[DD-PBE0 on r²SCAN geometries] ruthenium interstitial in amorphous SiBCN with 8% hydrogen, charge +1, mean over cells (remark: not checked against measurements; the glass is a bond-switching model; charge or spin leaves the guest in some cells; an electronic state is unsure; the guest binds to a flaw of the glass in some cells; a lower path may be missing): barrier to migrate 10 Å from its lowest site = 2.33 eV
[PBEsol on r²SCAN geometries] extra Mn atom in amorphous fluorosilicate glass (SiOF) with 7% F, charge +1, mean over cells (remark: not checked against measurements; the glass is a bond-switching model; an electronic state is unsure): barrier to migrate 10 Å from its lowest site = 0.57 eV
[r²SCAN] additional iridium atom in the amorphous Ga2O3 matrix, charge +2, mean over cells (remark: not checked against measurements; a learned potential made the glass; charge or spin leaves the guest in some cells; a lower path may be missing; the glass settles at the lowest site, which raises the barrier): barrier to migrate 10 Å from its lowest site = 4.07 eV
[PBEsol on r²SCAN geometries] interstitial Ni in Si-rich a-SiN:H (13 at.% H), charge 0, mean over cells (remark: not checked against measurements; the glass is a bond-switching model): barrier to migrate 10 Å from its lowest site = 2.18 eV
[r²SCAN+rVV10 on r²SCAN geometries] additional Ag atom in organosilicate glass (SiCOH) with a 25% fraction of CH2 bridging groups, charge +1, mean over cells (remark: not checked against measurements; the glass is a bond-switching model): barrier to migrate 10 Å from its lowest site = 0.76 eV
[HSE06 on r²SCAN geometries] an extra Ni atom in amorphous SiO2 with one OH group to six Si, charge 0, mean over cells (remark: not checked against measurements; the glass is a bond-switching model; a lower path may be missing): barrier to migrate 10 Å from its lowest site = 2.07 eV
[r²SCAN+rVV10 on r²SCAN geometries] additional cobalt atom in the amorphous Hf2Si2O5N2 matrix, charge 0, mean over cells (remark: not checked against measurements; a learned potential made the glass): barrier to migrate 10 Å from its lowest site = 1.82 eV
[r²SCAN] an extra Ni atom in organosilicate glass (SiCOH) with CH2 as a quarter of its bridges, charge +1, mean over cells (remark: not checked against measurements; the glass is a bond-switching model): barrier to migrate 10 Å from its lowest site = 0.93 eV